Within HSE06@PBE, an isolated sheet of ordered WS1.5Se0.5 (Pm) (1L) is found to have a calculated minimum direct energy gap of 2.361 eV.
Within DFT (PBEsol), Cd1 Cl1 N1 Zn1 (R3m) is found to have a V/N of 17.8 A^3/atom.